Calculated properties

Crystal	Symmetry	Functional	Remark	Energy of mixing from Rb2MgI4 and Rb2MgCl4 in the I4/mmm structure [meV/atom]
Rb2MgI3Cl	Immm	r2SCAN	doubtful: the cell and its end members may not have kept one structure	-13.51
tetragonal Cl$_{2}$I$_{2}$MgRb$_{2}$	I4/mmm	r2SCAN	doubtful: the cell and its end members may not have kept one structure	81.89